When SnGe$_{4}$S$_{2}$Te$_{3}$ (Cm) is calculated with optB86b-vdW, the volume is 25.5 A^3/atom. We ran hybrid DFT (HSE06) on Hf$_{2}$V$_{2}$C$_{3}$N (Pmmm) and found that its volume is 10.7 A^3/atom.